Calculated properties

W2Mo2S7Se, 2D form, biaxially strained in plane by +0.5%
functional: PBE
remark: doubtful
conduction band minimum below the vacuum level: 4.06 eV

Ta2VN3 in R32
functional: SevenNet-l3i5 (machine-learned potential)
average volume per atom: 10.4 Å^3/atom